Simulation summary

Within r2SCAN on r2SCAN+rVV10 geometries, an O atom (bonded to S; accepting an H bond from O) of intact adsorbed SO2 on non-crystalline HfO₂ carrying 6.7 OH per nm² of surface (coverage 0.84 × 10¹⁴ cm⁻²) (remark: one small patch, and a learned potential made the glass) is found to have a ground-state partial charge on O from Bader analysis of -1.32 e, a Bader charge on core-ionised O, counting the hole's positive charge of -0.75 e and a core-hole-induced increase in the adsorbate's Bader electron count (overestimates CT) of 0.31.